At the RPBE on rescaled r2SCAN geometries level, an unsupported 0.63-nm-thick nanosheet with (110) faces, made of AlRu (#221) (3 atomic layers thick, top surface covered by an ordered fluorine overlayer at 7.9 atoms nm⁻², T = 300 K, current ∥ [11̄0]) (remark: not checked against measurements) shows a ballistic conductance per width G/W at -0.2 eV relative to the Fermi level of 7.70 G₀/nm, a ballistic conductance per width G/W at -0.1 eV relative to the Fermi level of 6.54 G₀/nm, a ballistic conductance per width G/W at +0.1 eV relative to the Fermi level of 3.95 G₀/nm and a ballistic conductance per width G/W at +0.2 eV relative to the Fermi level of 3.92 G₀/nm. According to rev-vdW-DF2, CCC* → C2* + C* on Ir(111) (remark: not checked against measurements) has a ΔrE for separately adsorbed species of -0.43 eV. At the RPBE-D3//r2SCAN+rVV10 level, MeCHO adsorbed on α-cristobalite SiO2(101) with 4.9 single silanols per nm² (coverage 0.61 per nm², intact) (remark: the same calculation in r2SCAN+rVV10 missed its lab check; at best metastable, as a reacted form is lower in r2SCAN+rVV10) shows a ΔE_ads (negative means binding) of -0.59 eV. According to scalar-relativistic r2SCAN, an isolated pair of neutral Rh and Hg atoms (lowest electronic state found) has a splitting between the two lowest-energy electron configurations found (R = 2 Å) of 0.02 eV, a splitting between the two lowest-energy electron configurations found (R = 2.2 Å) of 0.19 eV, a splitting between the two lowest-energy electron configurations found (R = 2.4 Å) of 0.10 eV and a splitting between the two lowest-energy electron configurations found (R = 2.6 Å) of 0.04 eV.